Computed values

K2PbO3 (space group Cmcm) by HSE03 -> calculated E_gap 2.4 eV